Calculated properties

Calculations on the reaction Ru(tmm)(CO)3 → Ru(tmm)(CO)2* + CO (Ru(tmm)(CO)3 = tricarbonyl(trimethylenemethane)ruthenium) at a full inhibitor layer of acetylacetone (enol) (bound by Hacac + NH2* → C5H7O2* + NH3; 3.4 per nm²) on amorphous Si3N4 with 4.3 NH2 and 4.3 NH per nm² (1.16 nm² cell, gas at 10 Pa) with transition-state theory on HSE06-D3(BJ)//r2SCAN+rVV10 (remark: not checked against measurements; from a constrained structure, not a true saddle; its edge-sharing tetrahedra may be unusually reactive; one patch of a glass that a learned potential made; the slab has a lower form; with estimated vibrations) yield a log k (base 10, k in s⁻¹) for the surface reaction from the adsorbed state at 250 °C of -49.3.
Calculations on the reaction O-[C4H12NSi]* + MoF6 → O-MoF5* + [C4H12NSi]F at a full inhibitor layer of bis(dimethylamino)dimethylsilane (bound by SiMe2(NMe2)2 + H* → SiC4H12N* + C2H7N; 2.1 per nm²) on amorphous SiO2 with 4.1 OH per nm² (1.45 nm² cell, gas at 10 Pa) with transition-state theory on optB88-vdW//r2SCAN+rVV10 (remark: not checked against measurements; one patch of a glass that a learned potential made; the slab has a lower form; with estimated vibrations) yield a log k (base 10, k in s⁻¹) for the surface reaction from the adsorbed state at 400 °C of -4.6.